First-principles data

According to RPBE on r2SCAN geometries, Si migration by the vacancy mechanism in Ag in Fm-3m (on Ag's site, paired with a vacancy of Ag) (remark: the same calculation in r2SCAN missed its lab check on differences between solutes) has an intrinsic diffusion activation energy (equilibrium vacancies) of 0.92 eV and a diffusion activation energy at constant vacancy concentration of 0.29 eV.
At the RPBE on r2SCAN geometries level, lanthanum diffusing by the vacancy mechanism in TiB2 (titanium diboride) in P6/mmm (Ti-site species + V_Ti pair, chemical-potential range cut off by elemental precipitation or spontaneous vacancies, stability against other compounds not imposed) (remark: the same calculation in r2SCAN missed its lab check; may not be converged with the cell's size; diffusion in real samples may be far faster) shows a Q with thermal equilibrium vacancies (Ti-rich limit) of 10.13 eV and a Q with thermal equilibrium vacancies (B-rich limit) of 7.02 eV.
At the PBEsol on r2SCAN geometries level, niobium diffusing by the vacancy mechanism in HfN (hafnium(III) nitride) in Fm-3m (Hf-site species + V_Hf pair, chemical-potential range cut off by elemental precipitation or spontaneous vacancies, stability against other compounds not imposed) (remark: the same calculation in r2SCAN missed its lab check; diffusion in real samples may be far faster) shows a Q with thermal equilibrium vacancies (Hf-rich limit) of 6.61 eV and a Q with thermal equilibrium vacancies (N-rich limit) of 4.71 eV.
At the PBEsol on r2SCAN geometries level, osmium diffusing by the vacancy mechanism in RhAl (rhodium aluminide) in Pm-3m (Os on an Al site next to an Al vacancy, the lowest-energy complex having Os shifted to Rh's site, μ limits set by elemental references or spontaneous vacancies, other phases excluded) (remark: the same calculation in r2SCAN missed its lab check; an upper bound; diffusion in real samples may be far faster) shows a Q with thermal equilibrium vacancies (Rh-rich limit) of 1.93 eV and a Q with thermal equilibrium vacancies (Al-rich limit) of 3.86 eV.
At the PBEsol on r2SCAN geometries level, nickel diffusing by the vacancy mechanism in Ti2AlC in P6_3/mmc (substitutional on the Al site, paired with V_Al) (remark: the same calculation in r2SCAN missed its lab check; a lower path may be missing; diffusion in real samples may be far faster) shows a Q with thermal equilibrium vacancies (relative to bulk Al) of 3.70 eV.
At the optB86b-vdW on r2SCAN geometries level, gallium diffusing by the vacancy mechanism in Hf (hafnium metal) in P6_3/mmc (substitutional on the Hf site, paired with V_Hf) (remark: the same calculation in r2SCAN missed its lab check on differences between solutes) shows an intrinsic diffusion activation energy (equilibrium vacancies) of 3.09 eV and a diffusion activation energy at constant vacancy concentration of 0.76 eV.
At the r²SCAN level, Cd migration by the vacancy mechanism in VN in P-6m2 (on V's site, paired with a vacancy of V, rich limits set by the pure elements or spontaneous vacancies, ignoring other compounds) (remark: this method missed its lab check; a structure wasn't relaxed in its final electronic state; diffusion in real samples may be far faster) shows a Q with thermal equilibrium vacancies (V-rich limit) of 6.49 eV and a Q with thermal equilibrium vacancies (N-rich limit) of 3.78 eV.
At the r²SCAN level, niobium diffusing by the vacancy mechanism in WSi2 (tungsten silicide) in I4/mmm (W-site species + V_W pair, chemical-potential range cut off by elemental precipitation or spontaneous vacancies, stability against other compounds not imposed) (remark: this method missed its lab check; may not be converged with the cell's size; a structure wasn't relaxed in its final electronic state; an upper bound; diffusion in real samples may be far faster) shows a Q with thermal equilibrium vacancies (W-rich limit) of 10.32 eV and a Q with thermal equilibrium vacancies (Si-rich limit) of 9.39 eV.